DFT results

r2SCAN gives Ag2SO3 [P21/c] a shear modulus of 13 GPa and a Young's modulus of 36 GPa.
r2SCAN predicts that Y6Ir2O [C2/m, no. 12] has a shear modulus of 29 GPa and a Young's modulus of 75 GPa.
r2SCAN predicts that Sc3PbS [Pnma, no. 62] has a shear modulus of 41 GPa and a Young's modulus of 105 GPa.
r2SCAN predicts that Cd3O2S [Cc] has a shear modulus of 16 GPa and a Young's modulus of 45 GPa.
r2SCAN predicts that NbAs [I4_1md, no. 109] has a shear modulus of 97 GPa and a Young's modulus of 245 GPa.
r2SCAN predicts that Sr4FeIrO8 [Cmmm] has a shear modulus of 58 GPa and a Young's modulus of 150 GPa.
r2SCAN predicts that Ca(N3)2 [Fddd, no. 70] has a shear modulus of 26 GPa and a Young's modulus of 67 GPa.
r²SCAN+U predicts that Cu2CoB2O6 [P21/c] has a shear modulus of 47 GPa and a Young's modulus of 125 GPa.
r²SCAN+rVV10 gives Fe2Si [P-3m1, no. 164] a shear modulus of 153 GPa and a Young's modulus of 381 GPa.
r²SCAN+rVV10 predicts that ordered Cd0.75Zn0.25S [Pmn2_1, no. 31] has a shear modulus of 19 GPa and a Young's modulus of 53 GPa.
r2SCAN gives Ni5Ge [P4/mmm] a shear modulus of 91 GPa and a Young's modulus of 239 GPa.
r²SCAN+rVV10 gives CaGa2S4 [R-3m, no. 166] a shear modulus of 21 GPa and a Young's modulus of 54 GPa.